{"compound": "V2Se", "space_group": "P4/nmm", "method": "r2SCAN+D3(BJ)", "density of states N(E) averaged over approximately EF ± 0.2 eV [states/eV per atom]": 0.743}
{"compound": "SbAlB2P4", "space_group": "P3m1", "system": "on the lattice of GaAlB2P4", "method": "TASK", "density of states N(E) averaged over approximately EF ± 0.2 eV [states/eV per atom]": 0.377}
{"compound": "CaAg6Ge2", "space_group": "P4/mmm", "system": "+2% biaxial strain in the (001) plane", "method": "SOGGA", "density of states N(E) averaged over approximately EF ± 0.2 eV [states/eV per atom]": 0.269, "ΔE vs. the undeformed cell [meV/atom]": 3.542, "average in-plane normal stress (+ tensile, − compressive) [GPa]": 1.607}
{"compound": "Co7Pt", "space_group": "Fm-3m", "system": "+3% biaxial strain in the (001) plane, other dimensions held", "method": "PBEsol", "density of states N(E) averaged over approximately EF ± 0.2 eV [states/eV per atom]": 1.230, "spin polarization near EF [%]": -75.61, "largest atomic spin magnetic moment [μB]": 1.828, "average in-plane normal stress (+ tensile, − compressive) [GPa]": 13.69}
{"compound": "TaRh", "space_group": "Pm-3m", "system": "on the lattice of ScRh", "method": "HISS", "density of states N(E) averaged over approximately EF ± 0.2 eV [states/eV per atom]": 1.003, "average Fermi velocity [10⁵ m/s]": 5.640}
{"compound": "Nb4W2Mo3", "space_group": "P-3m1", "system": "+0.5% biaxial strain in the (0001) plane", "method": "mBEEF", "remark": "doubtful", "density of states N(E) averaged over approximately EF ± 0.2 eV [states/eV per atom]": 0.561}
{"compound": "GaSnBi", "space_group": "I4mm", "system": "-1% biaxial strain in the (100) plane", "method": "mBEEF", "density of states N(E) averaged over approximately EF ± 0.2 eV [states/eV per atom]": 0.493, "average Fermi velocity [10⁵ m/s]": 11.17}
{"compound": "AuH", "space_group": "P6_3mc", "method": "PBEsol", "density of states N(E) averaged over approximately EF ± 0.2 eV [states/eV per atom]": 0.118}
{"compound": "Sc4Bi2PSe", "space_group": "P4/mmm", "method": "LDA (VWN)", "density of states N(E) averaged over approximately EF ± 0.2 eV [states/eV per atom]": 0.324}
{"compound": "InSe", "space_group": "P6_3/mmc", "system": "started as wurtzite", "method": "r2SCAN+SOC", "density of states N(E) averaged over approximately EF ± 0.2 eV [states/eV per atom]": 0.477, "average Fermi velocity [10⁵ m/s]": 6.223}
{"compound": "InAg2Sb", "space_group": "P4/mmm", "method": "rMGGAC", "density of states N(E) averaged over approximately EF ± 0.2 eV [states/eV per atom]": 0.435, "average Fermi velocity [10⁵ m/s]": 8.852}
{"compound": "TiZrTaSe6", "space_group": "P3m1", "method": "rVV10", "density of states N(E) averaged over approximately EF ± 0.2 eV [states/eV per atom]": 0.424}
{"compound": "NbMo", "space_group": "C2/m", "method": "optPBE-vdW", "density of states N(E) averaged over approximately EF ± 0.2 eV [states/eV per atom]": 0.663}
{"compound": "Ir4CuPd3", "space_group": "Fmm2", "system": "on the lattice of Ir4CuNi3", "method": "PBEsol", "density of states N(E) averaged over approximately EF ± 0.2 eV [states/eV per atom]": 0.969}
{"compound": "CaPt2Au4", "space_group": "I4/mmm", "system": "+2.4% uniaxial strain along [110]", "method": "WC", "density of states N(E) averaged over approximately EF ± 0.2 eV [states/eV per atom]": 0.419}
{"compound": "Nb6MoPd", "space_group": "I4/mmm", "system": "-1.5% biaxial strain in the (110) plane", "method": "PBEsol", "density of states N(E) averaged over approximately EF ± 0.2 eV [states/eV per atom]": 0.772, "ΔE vs. the undeformed cell [meV/atom]": 6.930, "average in-plane normal stress (+ tensile, − compressive) [GPa]": -4.129}
{"compound": "HfRu3C", "space_group": "Pm-3m", "method": "r2SCAN", "density of states N(E) averaged over approximately EF ± 0.2 eV [states/eV per atom]": 0.270}
{"compound": "BaPbRhGe2", "space_group": "I4mm", "method": "r2SCAN+rVV10", "density of states N(E) averaged over approximately EF ± 0.2 eV [states/eV per atom]": 0.351}
{"compound": "Mn4FeAl5", "space_group": "P4/mmm", "method": "PBEsol", "density of states N(E) averaged over approximately EF ± 0.2 eV [states/eV per atom]": 0.686, "spin polarization near EF [%]": -5.77, "largest atomic spin magnetic moment [μB]": 2.220, "MAE per atom (> 0 for easy axis) [meV/atom]": 0.077, "magnetocrystalline anisotropy constant K (K > 0 for an easy axis) [MJ/m³]": 0.988, "mL (most magnetic element) [μB]": 0.033}
{"compound": "Co2OS", "space_group": "Pmmn", "method": "mTASK", "remark": "doubtful: a missing or small moment may come from starting with too little spin, or none", "density of states N(E) averaged over approximately EF ± 0.2 eV [states/eV per atom]": 0.321}
{"compound": "NbSi2O6", "space_group": "P-31m", "method": "BLYP", "density of states N(E) averaged over approximately EF ± 0.2 eV [states/eV per atom]": 0.623}
{"compound": "MnFeCo2Ni", "space_group": "Fmm2", "system": "+2.4% biaxial strain in the (001) plane, other dimensions held", "method": "vdW-DF2", "density of states N(E) averaged over approximately EF ± 0.2 eV [states/eV per atom]": 1.528, "spin polarization near EF [%]": -15.99, "largest atomic spin magnetic moment [μB]": 2.152}
{"compound": "Cu2In3Au2", "space_group": "C2/m", "method": "optPBE-vdW", "density of states N(E) averaged over approximately EF ± 0.2 eV [states/eV per atom]": 0.334}
{"compound": "Cu3SbSe4", "space_group": "I-42m", "method": "rSCAN", "density of states N(E) averaged over approximately EF ± 0.2 eV [states/eV per atom]": 0.254}